Simulation summary

[r2SCAN+D3(BJ)] TaPtS4 [P2/m], at 2 GPa: average volume per atom = 19 Å³/atom
[PBE] InGa5P6 [No. 8]: average volume per atom = 22 Å³/atom